DFT results

B3LYP-D4/C-PCM with 12 explicit outer waters predicts that C7H6O3 in aqueous solution (singlet, protonated at carboxyl O and phenolic O; ligand, in any protonation state: salicylate) has an avg. no. of H-bonds donated to outer H₂O of 1 and a mean number of HOH···solute hydrogen bonds from the outer waters of 3.3.